Computed values

With LDA, we obtain for a neutral Ga interstitial (Ga_{i}) in Al11 Ga1 (space group Amm2, #38) (Ga-rich case, periodic cell with 36 atoms) (remark: doubtful: it includes the strain energy of another functional's geometry) a defect formation energy of 1.7 eV.